* monoclinic Cu<sub>2</sub>ZrS<sub>3</sub> (C2/m), (001) facet, 19.2 Å film: DFT-r2SCAN calculated smallest valence-to-conduction band gap at the same k-point 0.580 eV